BaBAsO5 (P3_121, trigonal), (11-20) facet, outermost layer 2 O, subsurface 2 O, Ba2As2, 2 O, B (out of BaBAs), O, 2 O, half a plane of O and 2 B, from the bulk band edges
functional: r2SCAN
IP: 7.2 eV

Li5La5Si4N12 (P-4b2, tetragonal), (110) facet, outermost layer half a plane of La4N4, subsurface N, from the bulk band edges
functional: r2SCAN
IP: 3.5 eV

Ca2MgMoO6 (P2_1/c, monoclinic), (001) facet, outermost layer Ca2O2, subsurface 2 O, from the bulk band edges
functional: HSE06
IP: 6.0 eV

BiAuOTe (P4/nmm, tetragonal), (001) facet, outermost layer half a plane of Au, subsurface Te, from the bulk band edges
functional: HSE06
IP: 5.3 eV

orthorhombic YF3 (Pnma), (101) surface, ending in F over F, from the bulk band edges
functional: r2SCAN
IP: 9.7 eV

Al4SbAs3 (P-43m), (110) surface, ending in Al2As2 over Al2SbAs, from the bulk band edges
functional: r2SCAN+rVV10
IP: 5.3 eV

BaTeO3 (P2_1/m, monoclinic), (011) facet, outermost layer Te, subsurface O, from the bulk band edges
functional: HSE06
IP: 5.9 eV

Ba(NO3)Cl (Pnma), (101) surface, ending in Cl over Ba, from the bulk band edges
functional: HSE06
IP: 8.2 eV

Bi6SiTe10 (R-3m, rhombohedral), (0001) facet, outermost layer Te, subsurface Bi, Te, Bi, Te, Te, Bi, Te and Si, from the bulk band edges
functional: HSE06
IP: 5.2 eV

double perovskite NaBa2ReO6, (110) facet, outermost layer 2 O, subsurface NaBa2ReO2, from the bulk band edges
functional: r2SCAN
IP: 5.8 eV

InGa7N8 (Cm), (021) surface, ending in Ga4N3 over N, from the bulk band edges
functional: HSE06
IP: 6.4 eV

CaSiP2 (P4_12_12, tetragonal), (102) facet, outermost layer P, subsurface 3 Ca (out of Ca3Si), CaSi (out of Ca3Si) and P, from the bulk band edges
functional: HSE06
IP: 5.0 eV

CuHg2AlSe4 (I-4), (102) surface, ending in Se over CuHg2AlSe2, from the bulk band edges
functional: HSE06
IP: 5.8 eV

LaGeS3 (P21/c), (10-2) surface, ending in S over La, from the bulk band edges
functional: HSE06
IP: 5.6 eV

K2NaMnO4 (Fddd, orthorhombic), (101) facet, outermost layer K, subsurface Na, from the bulk band edges
functional: r2SCAN+U
IP: 2.9 eV

C14H16CuN6S2 (Cmc2_1, orthorhombic), (010) facet, outermost layer N, subsurface 2 H, from the bulk band edges
functional: HSE06
IP: 6.5 eV